Crystal  Space group  Case  Functional  Hole eff. mass (directional harmonic avg.) [m_e]  Maximum spin magnetic moment on a single atom [Bohr magnetons]
ordered NiCl1.5Br0.5  C2/m, #12  2D sheet, 2L  rev-vdW-DF2  0.919  1.425